With hybrid DFT (HSE06), we obtain for tetragonal MgAgAs (P4/nmm) a ΔE$_f$ of -0.37 eV atom⁻¹.
With HSE06+D3(BJ), we obtain for ZrWSe4 (Cm) (remark: doubtful: it includes the strain energy of another functional's geometry) a ΔE$_f$ of -0.88 eV atom⁻¹.
Calculations on tetragonal ReMoB$_2$ (I$\bar{4}$m2) ((1+1) SL) with AM05 (remark: doubtful: it includes the strain energy of another functional's geometry) yield a ΔE$_f$ of -0.36 eV atom⁻¹.
With BEEF-vdW, we obtain for tetragonal ErIrGe$_3$ (I4mm) a ΔE$_f$ of -0.51 eV atom⁻¹.
With PET-OMat-S (machine-learned potential), we obtain for tetragonal MoIr$_2$Ga (P4/mmm) a ΔE$_f$ of -0.38 eV atom⁻¹.
Calculations on tetragonal NiPdSi (P4/nmm) with DFT (LDA) yield a ΔE$_f$ of -0.73 eV atom⁻¹.
Calculations on orthorhombic Pt$_5$Ru (Cmmm) with DFT-PBEsol yield a ΔE$_f$ of 0.02 eV atom⁻¹.
With DFT (r2SCAN), we obtain for hexagonal Cu$_2$SnSb (P$\bar{6}$m2) a ΔE$_f$ of 0.01 eV atom⁻¹.
Calculations on cubic Mo$_3$Mg (Pm$\bar{3}$n) with OFR2 (remark: doubtful: it includes the strain energy of another functional's geometry) yield a ΔE$_f$ of 0.27 eV atom⁻¹.
With MACE-MPA-0 (machine-learned potential), we obtain for rhombohedral Hf$_4$IrNi$_2$Zn (R$\bar{3}$m) a ΔE$_f$ of -0.51 eV atom⁻¹.
With AM05, we obtain for hexagonal Ti$_2$Sb (P6$_3$/mmc) (remark: doubtful: it includes the strain energy of another functional's geometry) a ΔE$_f$ of -0.43 eV atom⁻¹.
With DFT-PBEsol, we obtain for Ba2Ga6SiGe (Aem2) (2 + 2 superlattice) a ΔE$_f$ of -0.42 eV atom⁻¹.
Calculations on orthorhombic zirconium monogermanide (Pnma) with DFT (r2SCAN) yield a ΔE$_f$ of -0.88 eV atom⁻¹.
With DFT-PBEsol, we obtain for δ′-niobium nitride a ΔE$_f$ of -1.32 eV atom⁻¹. In experiments on NbN (ε, hexagonal, P63/mmc), the formation enthalpy is -236.6 kJ/mol.
With revTPSS, we obtain for orthorhombic LiMgIr$_4$Sn$_4$ (Pmm2) ((1+1) SL) (remark: doubtful: it includes the strain energy of another functional's geometry) a ΔE$_f$ of -0.28 eV atom⁻¹.
With DFT (r2SCAN), we obtain for Al4Se3STe2 (Cm) a ΔE$_f$ of -0.92 eV atom⁻¹.
Calculations on hexagonal CeAuGe (P6$_3$mc) with DFT (r2SCAN) (remark: doubtful: it includes the strain energy of another functional's geometry) yield a ΔE$_f$ of -0.80 eV atom⁻¹.
With MS2, we obtain for Nb2WAl (P4/mmm) (remark: doubtful: it includes the strain energy of another functional's geometry) a ΔE$_f$ of -0.12 eV atom⁻¹.
With DFT (LDA), we obtain for tetragonal MgNbFeCo (P4/mmm) ((2+2) SL) a ΔE$_f$ of -0.08 eV atom⁻¹.
With RPA@r2SCAN, we obtain for tetragonal Pd$_2$AlGa (P4/mmm) ((1+1) SL) a ΔE$_f$ of -0.76 eV atom⁻¹.
Calculations on cubic TaCo (Pm$\bar{3}$m) with MS-PBEl (remark: not the ground state) yield a ΔE$_f$ of -0.28 eV atom⁻¹.
With DFT-PBEsol, we obtain for tetragonal InGaBiAs (P$\bar{4}$m2) ((2+2) SL) a ΔE$_f$ of -0.04 eV atom⁻¹.
With hybrid DFT (HSE06), we obtain for tetragonal Ti$_2$Tc$_2$NiPdAl$_2$ (P$\bar{4}$m2) ((2+2) SL) (remark: doubtful: it includes the strain energy of another functional's geometry) a ΔE$_f$ of -0.76 eV atom⁻¹.
Calculations on Fe3Pd4Ni (I4/mmm) with rVV10 yield a ΔE$_f$ of -0.02 eV atom⁻¹.